Simulation summary

At the r2SCAN+rVV10 level, Zn/O co-substituted zinc-blende AlN with cation-site Zn and anion-site O fractions of 2.08% and 2.08% respectively (fully relaxed Al₄₇ZnN₄₇O supercell, one special quasi-random structure) (remark: the same calculation in HSE06 missed its lab check) shows a calculated band gap (counting any defect levels) of 3.53 eV.

According to r2SCAN+rVV10//rev-vdW-DF2, the dissociation step Co(CO)(NO)(ad) → Co(NO)(ad) + CO(ad) on Co/Si-terminated CoSi(100) precovered with 15.4 × 10¹⁴ Si atoms/cm² (slab area 1.17 × 10⁻¹⁴ cm² per cell) (remark: the same calculation in rev-vdW-DF2 missed its lab check on clean surfaces' barriers; the surface itself rearranges; the layer rearranges into a higher form than its reference, and a lower one may exist; the slab's lower magnetic state isn't used) has an activation barrier from the adsorbed reactant of 1.43 eV.

At the CCSD(T)//ωB97X-D3(BJ) level, the gas-phase dissociative ionization e⁻ + NiMe → Ni⁺ + CH3 + 2 e⁻ (remark: not checked against measurements) shows a thermochemical threshold energy at 0 K of 10.19 eV.

According to r2SCAN ΔSCF on r2SCAN+rVV10 geometries, a Cl atom (bonded to Al) of intact adsorbed AlCl3 on hydroxyl-covered monoclinic HfO₂(-111) with OH densities of 2.3 nm⁻² (terminal) and 2.3 nm⁻² (bridging) (adsorbed at an areal density of 0.76/nm²) (remark: not checked against measurements) has a core-level Cl 2p3/2 binding-energy shift (relative to Cl bonded to Al in gaseous AlCl3) of -3.51 eV, an initial-state part of the Cl 2p3/2 shift (relative to Cl bonded to Al in gaseous AlCl3) of -2.41 eV and a final-state (screening) part of the Cl 2p3/2 shift (relative to Cl bonded to Al in gaseous AlCl3) of -1.10 eV.

According to r2SCAN with semicore states, an O atom (bonded to 1 Ga and 3 Zn at 1.82 to 2.46 Å) in amorphous In-Ga-Zn-O (In:Ga:Zn = 4:2:3) (defect-free quenched configuration #5) (remark: such values missed their lab check; a learned potential made the glass) has a quadrupole coupling C_Q of ¹⁷O of -3.90 MHz.

According to rev-vdW-DF2, Mg(C₅H₅)₂(s) (molecular crystal, SG P21/c, 2 f.u./primitive cell, hypothetical packing modeled on the Fe analog) (remark: this method missed its lab check on differences between like compounds; probably too high, as the crystal has no thermal expansion or disorder; a very soft mode may overstate the entropy and pressure) has a sublimation entropy at 298 K and 1 bar of 176 J/(mol K).

According to r2SCAN, wurtzite AlN co-doped with Zn (8.33% of cation sites) and Zr (8.33% of cation sites) ((0001) thin film under +3% biaxial strain, one quasirandom Al₄₀Zn₄Zr₄N₄₈ supercell) (remark: not checked against measurements) has a longitudinal sound speed along c at open circuit of 9.00 km/s.

According to rev-vdW-DF2, molybdenum (111) substrate carrying an adsorbed layer of atomic aluminum (slab area 1.2 × 10⁻¹⁴ cm² per cell) (remark: not checked against measurements) has a mean formation energy per adsorbate (0.8 per nm², against Al(s)) of -1.38 eV, a mean formation energy per adsorbate (5.8 per nm², against Al(s)) of -1.41 eV, a mean formation energy per adsorbate (6.7 per nm², against Al(s)) of -1.36 eV, a mean formation energy per adsorbate (8.3 per nm², against Al(s)) of -1.24 eV, a mean formation energy per adsorbate (11.6 per nm², against Al(s)) of -1.05 eV and a mean formation energy per adsorbate (14.1 per nm², against Al(s)) of -0.96 eV.

According to RPBE, In migration by the vacancy mechanism in α-Ti (P63/mmc) (path: the lowest for long-range travel within one plane, on Ti's site, paired with a vacancy of Ti) (remark: a rival form or path lies close; the same calculation in PBEsol missed its lab check) has a migration volume (positive if pressure raises the barrier) of -1.8 Å³, a slope of the migration barrier with tensile biaxial strain in the (001) plane of 15 meV/%, a slope of the migration barrier with tensile strain under uniaxial stress along [100] (minimum over orientations) of -36 meV/% and a slope of the migration barrier with tensile strain under uniaxial stress along [100] (maximum over orientations) of 66 meV/%.

At the r2SCAN+rVV10 level, antipolar orthorhombic (Pbca) Hf0.5Zr0.5O2 with Gd on 6.25% of the cation sites, Sc on 6.25% of the cation sites and compensating vacancies on 3.12% of the O sites (stress-free, one quasi-random Hf14Zr14Gd2Sc2O62 cell) shows a mean Bader charge of Gd of 2.21 e, a mean Bader charge of Hf of 2.72 e, a mean Bader charge of Zr of 2.68 e, a mean Bader charge of Sc of 2.12 e and a mean Bader charge of O of -1.36 e.

According to LAK on r2SCAN geometries, an In atom (neighbours O at 2.07, 2.16, 2.18, 2.20 and 2.52 Å; H at 1.86 Å; nearest metal Ga at 3.01 Å; 1.86 Å from the defect) at an O vacancy holding one H (charge -1; as H on metal; the missing O was bonded to 3 In; nearest metals In at 1.9 Å, In at 2.0 Å, In at 2.2 Å, Zn at 3.0 Å and In at 3.1 Å) in amorphous InGaZnO₄ (a-InGaZnO₄) (remark: such values missed their lab check, which had only other elements; a learned potential made the glass; it may ionize in a larger cell; metals trap two of the electrons, and in HSE06 such forms are almost never as stable as charge +1; the sign means little, as η is near 1) has a quadrupole coupling C_Q of ¹¹⁵In of -269 MHz and a field-gradient asymmetry η of 0.96.

At the r2SCAN level, a Zn atom (bonded to 4 O; 3.74 Å from the defect) at an O vacancy holding one H (charge +1; as H on metal; the missing O was bonded to 1 In and 2 Zn; nearest metals Zn at 2.0 Å, Zn at 2.2 Å, In at 2.5 Å, Zn at 3.0 Å and In at 3.1 Å) in amorphous In-Ga-Zn-O (In:Ga:Zn = 2:1:3) (remark: not checked against measurements; a learned potential made the glass; without the cell's charged background, about 0.2 eV higher per unit of positive charge; with the core hole its sign may differ) shows an initial-state Zn 1s binding-energy shift (relative to its element's mean in the defect-free film) of -0.12 eV and an initial-state Zn 1s binding-energy shift (relative to the same atom without the defect) of -0.08 eV.

According to RPBE + transition-state theory with r2SCAN vibrations, an Al monovacancy in orthorhombic ZrAl (Cmcm) (remark: the same calculation in r2SCAN missed its lab check on diffusion in compounds; a lower path may exist) has a log10 of the defect's own diffusion coefficient in cm²/s at 300 °C (along b) of -38.6.

At the r2SCAN level, hexagonal LuRh₃B₂ (P6/mmm) shows a lattice constant a of 5.355 Å and a lattice constant c of 3.107 Å.

According to scalar-relativistic MP2, an isolated pair of neutral Cr and Co atoms (lowest electronic state found, spin-unrestricted) (remark: unlike r2SCAN's) has a net number of unpaired spins (1.2 Å apart) of 1, a net number of unpaired spins (1.3 Å apart) of 1 and a net number of unpaired spins (1.4 Å apart) of 1.

According to r2SCAN, a Zn atom (bonded to 3 O; 3.88 Å from the defect) at an O vacancy holding two H (charge 0; as two H on metals; the missing O was bonded to 1 In and 3 Zn; nearest metals Zn at 1.9 Å, Zn at 2.1 Å, Zn at 2.3 Å, In at 2.6 Å and Zn at 3.1 Å) in amorphous In-Ga-Zn-O (In:Ga:Zn = 1:1:4) (remark: such values missed their lab check; a learned potential made the glass) has a quadrupole coupling C_Q of ⁶⁷Zn of 44.3 MHz and a field-gradient asymmetry η of 0.86.

At the ωB97X-D3(BJ) level, gaseous SrI (name: strontium monoiodide) (remark: the neutral has a lower form) shows a Sr-I distance of 2.862 Å.

According to RPBE ΔSCF on r2SCAN+rVV10 geometries, a surface Ti atom (bonded to 3 O, and to N of the adsorbate; 0.6 Å above the adsorbate-free surface's top heavy atom) beside adsorbed atomic N on O/TiN(111) (1 ML in bulk-continuation N sites, 1/3 of the O present as OH) (adsorbed at an areal density of 1.08/nm²) (remark: its lab check passed, but had no case like this; an idealized termination; its calibration, in a metal, may not carry over; a bond of the surface opens) has a core-level Ti 2p3/2 binding energy (from the Fermi level, calibrated to one measured line) of 455.72 eV.

According to scalar-relativistic LDA, an isolated system of one neutral silver atom and one neutral cesium atom (lowest state identified, atoms colliding head-on, vs. initial relative kinetic energy) (remark: not checked against measurements) has a distance of closest approach (at 1 eV) of 2.110 Å, a distance of closest approach (at 3 eV) of 1.981 Å, a distance of closest approach (at 10 eV) of 1.758 Å, a distance of closest approach (at 30 eV) of 1.511 Å, a distance of closest approach (at 100 eV) of 1.230 Å and a distance of closest approach (at 300 eV) of 0.987 Å.

At the HSE06+D3(BJ)//r2SCAN+rVV10 level, a single Al adatom on monolayer WSe2 (unreacted with the surface) (remark: the same calculation in r2SCAN+rVV10 missed its lab check; the program warned about an electronic state) shows a binding energy against the free atom (positive if bound) of 1.18 eV.

According to HISS, V_O + N near the interface of a-SiO₂ on a-InGaZnO₄ (model 2) (d_int = 5.7 Å (in a-SiO₂, from interface #1)) (remark: one site in one model; the same calculation in HSE06 missed its lab check) has a transition level above valence band of amorphous InGaZnO4 (+1/0) of 0.72 eV and a transition level above valence band of amorphous InGaZnO4 (0/-1) of 3.12 eV.

According to rev-vdW-DF2 on r2SCAN+rVV10 geometries, one O₂ molecule on free-standing nanoporous monolayer h-BN (one six-atom ring removed, 6 rim atoms each terminated by one H) (remark: r2SCAN+rVV10 missed its lab check on the few such cases measured; bonds of the sheet break open; the molecule pulls one of the sheet's atoms from its place; one such state, which may not be the lowest) has an energy relative to the free gas (dissociated and chemisorbed) of -6.57 eV.

According to LAK, Heusler LuPd₂In (Fm-3m) (r2SCAN-optimized geometry) has a ballistic conductance per area (across the (001) plane) of 0.699 ×10¹⁵ S/m², a ballistic conductance per area (across the (110) plane) of 0.745 ×10¹⁵ S/m² and a ballistic conductance per area (across the (111) plane) of 0.789 ×10¹⁵ S/m².

According to PBEsol, polar orthorhombic HfO₂ (space group 29) with cation-site Sc at 6.25% and compensating O vacancies on 1.56% of the O sublattice (fully relaxed Hf₃₀Sc₂O₆₃ supercell, one special quasi-random structure) has a mean static permittivity (at fixed strain) of 22.1, a static permittivity along the long axis a (at fixed strain) of 19.8, a static permittivity along b (at fixed strain) of 23.9 and a static permittivity along the polar axis c (at fixed strain) of 22.7.